DFT results

With vdW-DF-cx, we obtain for MnFe₃N₄ [Pc] (remark: doubtful: it includes the strain energy of another functional's geometry) a ΔHf of -0.52 eV per atom. With r²SCAN+D3(BJ), we obtain for WTiS₂Se₂ [P6̄m2] a ΔHf of -1.02 eV per atom. Calculations on CuZnP₂O₇ [C2/m] with SevenNet-l3i5 (machine-learned potential) (remark: not the ground state) yield a ΔHf of -1.76 eV per atom. Calculations on ZrMoSe₂Te₂ [P3̄m1] with r²SCAN+rVV10 yield a ΔHf of -0.64 eV per atom. With HSE06 hybrid DFT, we obtain for LaAgSe [P4/nmm] (remark: doubtful: it includes the strain energy of another functional's geometry) a ΔHf of -1.04 eV per atom. Calculations on KAlSeS [P-1] (P-1 order with 43% unlike pairs) with HSE06 hybrid DFT yield a ΔHf of -1.35 eV per atom. Calculations on TaPt₈ [I4/mmm] with PET-OMat-S (machine-learned potential) yield a ΔHf of -0.43 eV per atom. With PET-MAD-S 1.6+D3(BJ) (machine-learned potential), we obtain for C₆H₁₈Si₂Te [C2/c] a ΔHf of -0.22 eV per atom. In the lab, FeSi (P213) shows a formation enthalpy of -80.3 kJ/mol (298 K). With PET-OMat-S (machine-learned potential), we obtain for CsCl-type FeSi a ΔHf of -0.49 eV per atom. With mBEEF, we obtain for Cs₄Mg₂SnSi [Amm2] a ΔHf of -0.08 eV per atom. With vdW-DF2, we obtain for MgPb₃Sn₂Te₆ [P3m1] a ΔHf of -0.46 eV per atom. With SevenNet-l3i5 (machine-learned potential), we obtain for BaMgO₂ [P4/nmm] a ΔHf of -2.56 eV per atom. With HSE06 hybrid DFT, we obtain for RbKCdTe [F4̄3m] a ΔHf of -0.66 eV per atom. Calculations on Ca₃ScNP₂ [Immm] with GGA-PBEsol yield a ΔHf of -1.31 eV per atom. With HSE06 hybrid DFT, we obtain for MnCo₂In₃ [P4/mmm] (remark: doubtful) a ΔHf of 0.04 eV per atom. With HSE06 hybrid DFT, we obtain for Si₄CN₃ [Cmmm] (remark: doubtful: it includes the strain energy of another functional's geometry) a ΔHf of 0.45 eV per atom. With r2SCAN meta-GGA, we obtain for C4H14F2CoN2O6 [P21/c] a ΔHf of -0.87 eV per atom. With r2SCAN meta-GGA, we obtain for Ni₃Ag₆Sn₂Bi [P3m1] a ΔHf of 0.13 eV per atom. With PBEsol+D3(BJ), we obtain for ZnHg₃S₂Se₂ [Fmm2] (remark: doubtful: it includes the strain energy of another functional's geometry) a ΔHf of -0.33 eV per atom. Calculations on Ta₃Nb₄Rh₆ [R3̄m] with GGA-PBEsol yield a ΔHf of -0.43 eV per atom. Calculations on Fe9Se10 [P-1] with HSE06 hybrid DFT (remark: doubtful: it includes the strain energy of another functional's geometry) yield a ΔHf of -0.34 eV per atom. Calculations on MgBi₂O₆ [P4̄2₁m] with r2SCAN meta-GGA yield a ΔHf of -1.32 eV per atom. Calculations on V₃Ir₂ [P4/mmm] with LAK (remark: doubtful: it includes the strain energy of another functional's geometry) yield a ΔHf of -0.49 eV per atom. With GGA-PBEsol, we obtain for LaRuGa₃ [I4mm] a ΔHf of -0.49 eV per atom.